DFT results

* amorphous Si46H27C14N13 at 2.032 g/cm³: r2SCAN+rVV10 (remark: a learned potential made the glass) cell pressure -1.2 GPa
* glassy 73.6SnO2–22.8MgO–3.6Ga2O3 (mol%): r2SCAN+rVV10 (remark: a learned potential made the glass) density (d) 6.021 g/cc, Young's modulus E 138.664 GPa, mean coordination of the cations 5.728, bond length (mean) 2.058 Å, formation energy per atom -1.962 eV atom⁻¹